First-principles data

According to r²SCAN+rVV10, Na2K4SbAs [P-6m2, hexagonal] has a phonon free energy F_ph(50 K) of 19 meV atom⁻¹, a phonon free energy F_ph(100 K) of 12 meV atom⁻¹, a phonon free energy F_ph(200 K) of -16 meV atom⁻¹, a phonon free energy F_ph(298 K) of -56 meV atom⁻¹, a phonon free energy F_ph(600 K) of -224 meV atom⁻¹ and a phonon free energy F_ph(1000 K) of -505 meV atom⁻¹.
At the r2SCAN meta-GGA level, AlCoMn2 [F-43m, cubic] (remark: may be too low, without LO-TO splitting) shows a phonon cutoff frequency of 360 1/cm.
At the r²SCAN + SOC level, electrons in Li2AlO(BO3) [P21/c] shows a Seebeck coefficient (1e+18 cm⁻³ doping, 900 K) of -566 μV/K, a Seebeck coefficient (1e+19 cm⁻³ doping, 900 K) of -368 μV/K and a Seebeck coefficient (1e+20 cm⁻³ doping, 900 K) of -182 μV/K.
According to r2SCAN meta-GGA, γ-PbGe4O9 has a maximum squared thickness-shear coupling factor of 18.4 %, a largest effective e_31 of a substrate-clamped film of 1.31 C/m2 and an energy harvesting figure of merit in the optimum orientation of 10.9 GPa.